Computed values

Al4 Cu1 Rh5 [P4/mmm, No. 123]
functional: HSE06
DOS within ~0.2 eV of E_F: 0.195 states/eV per atom

Ba1 In5 Ir2 [Immm, No. 71]
functional: LDA
DOS within ~0.2 eV of E_F: 0.501 states/eV per atom

Pt3AuSb8 [R-3], (0001) surface, 11.3 Å film
functional: r2SCAN+SOC
DOS within ~0.2 eV of E_F: 0.414 states/eV per atom

Te6 V2 Zr1 [C2/m, No. 12], two-dimensional crystal, layer count 2
functional: LDA
remark: doubtful: the cells may differ in a second way, such as a distortion that only some of them made, so their differences needn't come from the stated change
DOS within ~0.2 eV of E_F: 0.676 states/eV per atom
spin polarisation near the Fermi level: 47.15 %
max. atomic spin moment m_s: 1.166 Bohr magnetons

Al1 Ir1 Mg1 Rh1 [F-43m, No. 216]
functional: r2SCAN
DOS within ~0.2 eV of E_F: 0.247 states/eV per atom
Fermi-surface average of v_F: 9.951 10⁵ m/s

(100) Ba1 Ca1 Sb1 surface [P4/nmm, No. 129], t_film = 12.3 Å
functional: r2SCAN+SOC
DOS within ~0.2 eV of E_F: 0.985 states/eV per atom

(101) Nb2 Ru1 Ta2 surface [I4/mmm, No. 139], t_film = 9.4 Å
functional: HISS
DOS within ~0.2 eV of E_F: 0.430 states/eV per atom

(10-10) Cr4 Mo3 V2 surface [P-3m1, No. 164], t_film = 3.6 Å
functional: HSE06
DOS within ~0.2 eV of E_F: 0.763 states/eV per atom

Sc2Hf3N4 [P-3m1], (10-11) surface, 10.8 Å film
functional: r2SCAN+D3(BJ)-ATM+SOC
DOS within ~0.2 eV of E_F: 0.317 states/eV per atom

HfAgZn [I4mm], (100) surface, 7.6 Å film
functional: HSE06
DOS within ~0.2 eV of E_F: 0.461 states/eV per atom

Cu1 In1 La1 [P-62m, No. 189]
functional: r2SCAN
DOS within ~0.2 eV of E_F: 0.572 states/eV per atom

(100) Ga5 Mn2 surface [P4/mbm, No. 127], t_film = 8.7 Å
functional: BEEF-vdW
DOS within ~0.2 eV of E_F: 0.546 states/eV per atom
spin polarisation near the Fermi level: -19.76 %
max. atomic spin moment m_s: 3.207 Bohr magnetons

(010) S3 Zr2 surface [C2/m, No. 12], t_film = 10.7 Å
functional: LDA
DOS within ~0.2 eV of E_F: 0.482 states/eV per atom

ScCoCuIn [F-43m]
functional: HSE06
DOS within ~0.2 eV of E_F: 0.217 states/eV per atom
spin polarisation near the Fermi level: 25.54 %

(10-10) Ag1 Co2 surface [P-3m1, No. 164], t_film = 6.8 Å
functional: HSE06
remark: doubtful: the cells may be in different spin or electronic states, so their differences needn't come from the stated change
DOS within ~0.2 eV of E_F: 0.305 states/eV per atom
spin polarisation near the Fermi level: -29.91 %
max. atomic spin moment m_s: 2.166 Bohr magnetons

SrLaIr2Ge4 [Amm2], (010) surface, 11.0 Å film
functional: r2SCAN
DOS within ~0.2 eV of E_F: 0.563 states/eV per atom